Computed values

V_O⁰ in lithium manganese dioxide (space group Fddd) (32 atoms per supercell, pure elements as reference) was studied in HSE06 (remark: doubtful: it includes the strain energy of another functional's geometry), where its defect formation energy equals 3.93 eV.
Within PET-MAD-S 1.6 (machine-learned potential), Zr_Zn⁰ in Zn3RuZr2 (space group R-3m) (24 atoms per supercell, pure elements as reference) is found to have a defect formation energy of 1.18 eV.
V_Ni⁰ (site 4 of 4) in Ni8Zr3Mg (space group Cm) (36 atoms per supercell, pure elements as reference) was studied in BEEF-vdW (remark: doubtful: it includes the strain energy of another functional's geometry), where its defect formation energy equals 2.05 eV.
Within GGA-PBEsol, V_Ca⁰ in Cu4Mg2Ca (space group I4/mmm) (28 atoms per supercell, pure elements as reference) is found to have a defect formation energy of 2.91 eV.
Within r²SCAN, V_In⁰ (site 1 of 5) in Sn3GaIn12 (space group P4/mmm) (32 atoms per supercell, pure elements as reference) (remark: doubtful) is found to have a defect formation energy of 0.08 eV.
Within SevenNet-l3i5 (machine-learned potential), a neutral Ta-on-Pt antisite (site 4 of 5) in TaNbPt14 (space group P4/mmm) (32-atom cell, from the pure elements) is found to have a defect formation energy of -0.64 eV.
Bi_Ca⁰ in BiCuCa (space group P31m) (27 atoms per supercell, pure elements as reference) was studied in rev-vdW-DF2 (remark: doubtful: it includes the strain energy of another functional's geometry), where its defect formation energy equals 2.94 eV.
V_C⁰ (site 1 of 4) in Ti5NbC6 (space group P2/m) (24 atoms per supercell, pure elements as reference) was studied in r²SCAN+SOC, where its defect formation energy equals 1.26 eV.
Ge_Si⁰ (site 1 of 3) in GeSi5 (space group P2/c) (48-atom simulation cell, Ge-rich chemical potentials) was studied in BEEF-vdW (remark: doubtful: it includes the strain energy of another functional's geometry), where its defect formation energy equals 0.11 eV.
V_Ta⁰ in Ta3TiMg3N8 (space group R-3m) (30 atoms per supercell, pure elements as reference) was studied in MACE-MPA-0 (machine-learned potential), where its defect formation energy equals 8.92 eV.
A neutral Pt-on-Hf antisite (next to 6 S) in Hf2PtS4Se2 (space group P3m1) (36-atom cell, from the pure elements) was studied in optB88-vdW (remark: doubtful: it includes the strain energy of another functional's geometry), where its defect formation energy equals 4.77 eV.
Within optPBE-vdW, N_i⁰ in AlTi2C (space group R-3m) (28 atoms per supercell, pure elements as reference) (remark: doubtful: it includes the strain energy of another functional's geometry) is found to have a defect formation energy of -1.33 eV.
A neutral Sn-on-Ge antisite (site 6 of 6) in SnGe3 (space group R3m) (32-atom cell, Ge-rich) was studied in r²SCAN+rVV10, where its defect formation energy equals 0.19 eV.
V_S⁰ in BiCsSTe (space group R3m) (28 atoms per supercell, pure elements as reference) was studied in HSE06 (remark: doubtful: it includes the strain energy of another functional's geometry), where its defect formation energy equals 2.39 eV.
Cd_Te⁰ (next to 1 Cd and 3 Zn) in Zn3Cd3S4Te2 (space group Cm) (36 atoms per supercell, pure elements as reference) was studied in WC (remark: doubtful: it includes the strain energy of another functional's geometry), where its defect formation energy equals 1.99 eV.
Within GGA-PBEsol, Y_Ga⁰ in GaSc2YN4 (space group Pm) (32 atoms per supercell, pure elements as reference) is found to have a defect formation energy of -2.65 eV.